Within HSE06 ΔSCF on r2SCAN+rVV10 geometries, a C atom (bonded to 3 H and Al, and to Al of the surface) of intact adsorbed AlMe2Cl on clean AlN(10-10) slab (θ = 1.08 nm⁻²) (remark: not checked against measurements; at best metastable, as a reacted form is lower) is found to have a C 1s core-level shift with respect to C bound to 3 H and Al in gaseous dimethylaluminum chloride of -0.64 eV.

A C atom (in a molecule with no bond to the surface; bonded to 3 H and O; one of 3 alike) of intact adsorbed Si(nPr)(OMe)3 on a-SiO2 (4.1 Si-CH3/nm²) (θ = 0.69 nm⁻²) was studied in HSE06 ΔSCF on r2SCAN+rVV10 geometries (remark: not checked against measurements; one small patch, and a learned potential made the glass), where its core-level C 1s binding-energy shift (relative to C bonded to 3 H and O in gaseous Si(nPr)(OMe)3) equals -0.67 eV.

A C atom (bonded to 2 H, C and Ga; one of 3 alike) of intact adsorbed GaEt3 on Si(100)-(2×1), with one OH and one H on each dimer, and every OH on the same side of the row (coverage 0.85 per nm²) was studied in PBEsol ΔSCF on r2SCAN+rVV10 geometries (remark: not checked against measurements), where its core-level C 1s binding-energy shift (relative to C bonded to 2 H, C and Ga in gaseous GaEt3) equals -1.95 eV.

Within RPBE ΔSCF on r2SCAN+rVV10 geometries, a C atom (bonded to 2 C and N) of intact adsorbed aniline on clean (001) face of TiSi2 in the C54 structure (θ = 0.64 nm⁻²) (remark: not checked against measurements; the thin slab distorts; the surface is metastable, as it has a lower form; a bond of the surface opens) is found to have a core-level C 1s binding-energy shift (relative to C bonded to N and 2 C in gaseous aniline, after adding the adsorbate-free surface's work function) of -1.68 eV.